At the DFT (r2SCAN) level, YLuBiO2 (Cmmm, #65) (1:1 superlattice) shows an index of refraction n for 193 nm light of 1.380 and a k (193 nm) of 1.421.